DFT results

At the vdW-DF level, the magnesium cadmium tin selenide Mg2CdSnSe4 (Pmm2, #25) shows a volume of 31.5 Å³/atom.
According to r2SCAN, the zinc chromium oxide ZnCr2O4 (Fd-3m, #227) (+2.4% biaxial strain in the (001) plane) (remark: not the ground state) has a maximum atom-resolved spin moment of 2.453 μB, an E(ε) − E(0) of 9.737 meV/atom and an average in-plane stress (σ_xx + σ_yy)/2 (tensile > 0) of 6.202 GPa.